Simulation summary

I₂MgS₂Sr₂ in No. 139 by MACE-MPA-0 (machine-learned potential) -> formation energy per atom -1.8 eV atom⁻¹
Se₂Ta₂Te in No. 6 by PBEsol -> formation energy per atom -0.6 eV atom⁻¹
CaIn₂Te₄ in No. 97 by PET-MAD-S 1.6+D3(BJ) (machine-learned potential) -> formation energy per atom -0.8 eV atom⁻¹
Sr3Nb2O8 in R-3m by PBEsol -> formation energy per atom -3.0 eV atom⁻¹
CoFeNi₂ in No. 6 by PBEsol (remark: doubtful: it relaxed to a cell whose proportions differ from the given one's by over 8%) -> formation energy per atom 0.0 eV atom⁻¹
CoGe₂Hf₂ in No. 127 by MACE-MPA-0 (machine-learned potential) -> formation energy per atom -0.6 eV atom⁻¹
HfN₂V₂W in No. 99 by PBEsol -> formation energy per atom -0.9 eV atom⁻¹
Al₇Ta₆ in No. 166 by SevenNet-l3i5 (machine-learned potential) -> formation energy per atom -0.3 eV atom⁻¹
Al₂Ga₄PSb₅ in No. 146 by r2SCAN -> formation energy per atom -0.2 eV atom⁻¹
Zr2TaNb2Fe in C2/m by BEEF-vdW -> formation energy per atom -0.1 eV atom⁻¹
ordered Sn₀.₅Si₂.₅N₄ in No. 216 by RPA@r2SCAN -> formation energy per atom -0.8 eV atom⁻¹
FeHf₂PdSb₂ in No. 122 by PET-OMat-S (machine-learned potential) -> formation energy per atom -0.6 eV atom⁻¹